First-principles data

| Formula | Space group | Case | Functional | Ionisation energy [eV] |
|---|---|---|---|---|
| (110) Rh₂FeS₄ surface | No. 227 | FeRhS₂-terminated, with S beneath, from the bulk band edges | DFT (r2SCAN) | 5.46 |
| (101) Au₂SrO₄ surface | No. 88 | terminated by half a layer of Au, with Sr beneath, from the bulk band edges | DFT (r2SCAN) | 5.30 |